{"compound": "WMo2O6", "space_group": "P4_2/mnm, tetragonal", "method": "r2SCAN+U", "E_f [eV/atom]": -2.10}
{"compound": "HfZrCu2Ga2", "space_group": "P-6m2, hexagonal", "method": "r2SCAN", "E_f [eV/atom]": -0.49}